DFT results

crystal  symmetry  system  method  remark  result
Mn2FeTaO6  #146  Cr substitutional on Mn (Cr_Mn) (site 1 of 2), 1 of 8 replaced  HSE06  doubtful: it includes the strain energy of another functional's geometry  substitution energy E_sub 0.0 eV
Pd2CuSn4(10-11) slab  #166  slab thickness = 11.0 Å  HSE06  doubtful: it includes the strain energy of another functional's geometry  surface energy σ 0.7 J/m^2
Ag3SF2  #12  P substitutional on S (P_S), 1 of 5 replaced  PBEsol  -  substitution energy E_sub 0.2 eV
Mg2Ir3Zn6  #12  -  r²SCAN  -  theoretical electronic band gap 0.0 eV
MgTi2Mo  -  film, in (110) orientation,, around 9 Å in thickness, indices relative to the ordered structure's axes, outermost Mg exchanged for Cd  MGGAC  -  D(E) averaged from about 0.2 eV below to about 0.2 eV above E_F 1.118 states/eV per atom
Pb8Se3TeS4  #6  -  PBEsol  -  onset of the high-absorption region (α ≥ 10/μm) 1.195 eV; power reflection coefficient at 589 nm 56.38 %; n(589 nm) 5.791; k (589 nm) 2.642; n(193 nm) 1.079; k (193 nm) 1.510
NbPd(110) slab  #123  slab thickness = 11.8 Å  HSE06  doubtful: it includes the strain energy of another functional's geometry  surface energy σ 2.3 J/m^2
MgAu5Bi  #123  neutral Au self-interstitial (Au_i), 28-atom host supercell  LAK  -  D(E) averaged from about 0.4 eV below to about 0.4 eV above E_F 0.319 states/eV per atom